the amorphous SiO2/largely crystalline HfO2 stack with an Ba–Sr oxide layer, 75% Ba and 25% Sr was studied in r2SCAN meta-GGA (remark: a learned potential made the glass), where its threshold voltage shift ΔVth equals -1.369 V, its additional thickness equals 2.965 Å and its formation energy per cation from the crystalline oxide equals -1.360 eV. Within r2SCAN meta-GGA, the amorphous SiO2/largely crystalline HfO2 stack with an Gd–Nb oxide layer, 50% Gd and 50% Nb (remark: a learned potential made the glass) is found to have a threshold voltage shift ΔVth of -0.213 V, an additional thickness of 3.031 Å and a formation energy per cation from the crystalline oxide of -0.176 eV.